Simulation summary

Q: What does phonons at Γ and the response to a field (r²SCAN) give for Cs2Cu7Nb3Te12 (Imm2) (temperature: 300, bands: hse06, carriers: electrons, doping: 19)?
A: The low-frequency dielectric constant used as input to AMSET is 9.0 and the effective energy of the polar optical phonons is 8 meV.

Q: What does phonons at Γ and the response to a field (r²SCAN) give for AgCuSiTe3 (Cc) (temperature: 600, bands: hse06, carriers: holes, doping: 19)?
A: The low-frequency dielectric constant used as input to AMSET is 14.6 and the effective energy of the polar optical phonons is 21 meV.

Task: estimate the phonons at Γ and the response to a field (r²SCAN+rVV10) result for NaAlSn5 (P1) (temperature: 900, bands: hse06, carriers: electrons, doping: 19).
Answer: low-frequency dielectric constant used as input to AMSET 19.6 and effective energy of the polar optical phonons 10 meV

Q: What does phonons at Γ and the response to a field (r²SCAN) give for AgYTe₂ (P3m1) (temperature: 900, bands: hse06, carriers: holes, doping: 19)?
A: The low-frequency dielectric constant used as input to AMSET is 15.3 and the effective energy of the polar optical phonons is 21 meV.